Computed values

## Li-Hg compound LiHg3 in P6_3/mmc, +1.2% biaxial strain in the (0001) plane
DFT (LDA) results
density of states within about 0.4 eV of the Fermi energy: 0.256 states/eV per atom

## ordered Al0.5Ga0.5N in R-3m
DFT-PBE results
theoretical lowest direct band-gap energy E_dir: 2.613 eV

## Pt-Au compound Pt3Au in C2/c, (001) surface, 6.9 Å thick film
DFT-PBEsol results
surface energy γ: 1.6 J m⁻²

## (11-20)-oriented ordered Mg0.25Cd0.75Te surface in R3m, 6.9 Å thick film
DFT (r2SCAN) results
remark: doubtful: it includes the strain energy of another functional's geometry
surface energy γ: 0.3 J m⁻²